First-principles data

gaseous RuI4 (name: ruthenium tetraiodide) was studied in ωB97X-D3(BJ), where its Ru(center)–I(ligand) distance equals 2.456 Å, its smallest I–Ru–I bond angle equals 109 ° and its ∠(I–Ru–I)_max equals 110 °. Within a collision-limit estimate on PBE0-D3(BJ), the gas-phase reaction Pt(EtCp)Me3 → PtMe3 + EtCp (remark: not checked against measurements) is found to have a log10(k∞,max/s⁻¹) at 200 °C of -11.0, a log10(k∞,max/s⁻¹) at 300 °C of -5.3 and a log10(k∞,max/s⁻¹) at 400 °C of -1.4. Within LAK on r2SCAN geometries, an O atom (bonded to 1 In, 1 Ga and 2 Zn; 2.47 Å from the defect) at an O vacancy (charge 0; the missing O was bonded to 1 In, 1 Ga and 1 Zn; nearest metals Ga at 1.5 Å, In at 1.7 Å, Zn at 2.0 Å, Ga at 3.1 Å and Zn at 3.5 Å) in amorphous indium gallium zinc oxide with an atomic ratio of In:Ga:Zn = 2:1:1 (remark: such values missed their lab check; a learned potential made the glass) is found to have an oxygen-17 quadrupolar coupling C_Q of -3.09 MHz. Within r2SCAN meta-GGA, an O atom (bonded to 4 Hf at 2.12 to 2.33 Å; 2.5 Å from the defect's centre; 4.3 Å into the monoclinic HfO2(010) from the electrode's outer plane) at an O vacancy (2.0 Å into the monoclinic HfO2(010) from the electrode's outer plane) in a stack of monoclinic HfO2(010) between TiN(001) electrodes with 3.7 more O per nm² (remark: one small model of the interface; a lower structure may be missing) is found to have a ground-state net Bader charge on the oxygen atom of -1.41 e and a screening charge (electrons gained) on the core-hole atom in bands within roughly 1 eV of EF of 0.01. Within ωB97M(2)//PBE0-D3(BJ), the gas-phase reaction MgCl → Mg + Cl (remark: not checked against measurements) is found to have a bond strength as the dissociation enthalpy at T = 298 K of 310.5 kJ/mol. the reaction Ru(dmpd)2* + O* → Ru(dmpd)* + CH3C(CH2)CHC(CH3)CH2O* on Ru(0001) (dmpd: 2,4-dimethylpentadienyl) was studied in optB88-vdW//rev-vdW-DF2 (remark: the same calculation in rev-vdW-DF2 missed its lab check; only an estimate, as no saddle converged), where its Ea relative to separately adsorbed reactants equals 1.09 eV. Na on the Si site in β-Si₃N₄ (direction-averaged, q = -3, n_def = 1e20 cm⁻³, carrier-phonon scattering not included) was studied in r2SCAN + T-matrix and Boltzmann transport (remark: this method missed its lab check on dopants that give free carriers; the defect's scattering is probably a little low; this method makes the pure crystal's conductivity far too high), where its excess thermal resistivity at 300 K equals 10 m K/kW. An O atom (bonded to 1 In and 2 Ga; 2.80 Å from the defect) at interstitial H (charge -1; as H on metal; nearest metals In at 1.8 Å, In at 2.0 Å, Ga at 2.8 Å, In at 3.0 Å and Ga at 3.1 Å) in amorphous In-Ga-O with In:Ga = 3:1 was studied in HSE06 on r2SCAN geometries (remark: such values missed their lab check; a learned potential made the glass; usually not the lowest form at this charge), where its oxygen-17 quadrupolar coupling C_Q equals 5.94 MHz.